Mg3ZnSe4 (space group Amm2, orthorhombic), +2% (010) biaxial strain / r2SCAN / total (electronic + ionic) dielectric constant: 7.4
K4Pd2S3O3 (space group Cm, monoclinic) / PBEsol (remark: doubtful) / total (electronic + ionic) dielectric constant: 15.1
InGaAl2P4 (space group Cm, monoclinic), (001) biaxial strain, ε∥ = -4.5%, ε⊥ = 0 / r2SCAN / total (electronic + ionic) dielectric constant: 10.2
Li3H3I2ClBr3 (space group Cm) / r2SCAN / total (electronic + ionic) dielectric constant: 5.0
K3F2Br (space group Immm) / PBEsol / total (electronic + ionic) dielectric constant: 5.8
Ba2SrWO6 (space group Fm-3m, cubic), in the Ba2CaWO6 lattice / PBEsol / total (electronic + ionic) dielectric constant: 88.9
Li2BeSiSe4 (space group I-4, tetragonal) / r2SCAN / total (electronic + ionic) dielectric constant: 7.4
BaCa3Se4 (space group Cmmm) / PBEsol / total (electronic + ionic) dielectric constant: 13.7
Cu2MgSiO4 (space group C2/m, monoclinic) / PBEsol / total (electronic + ionic) dielectric constant: 9.9
Sc2InYN4 (space group Cmmm, orthorhombic) / PBEsol (remark: doubtful) / total (electronic + ionic) dielectric constant: 107.0
Al3InSnO8 (space group Cm, monoclinic) / PBEsol / total (electronic + ionic) dielectric constant: 9.7
LaBiO2S (space group P21/m) / PBEsol / total (electronic + ionic) dielectric constant: 26.1
Sc3Al2N5 (space group C2/m, monoclinic) / PBEsol / total (electronic + ionic) dielectric constant: 43.5
KAgSiF6 (space group P312, trigonal), in the RbAgSiF6 lattice / PBEsol / total (electronic + ionic) dielectric constant: 7.7
TaNO (space group C2/m, monoclinic) / r²SCAN+D3(BJ) / total (electronic + ionic) dielectric constant: 33.6
Ir4SbAs3Se4 (space group R3, rhombohedral) / r2SCAN / total (electronic + ionic) dielectric constant: 19.4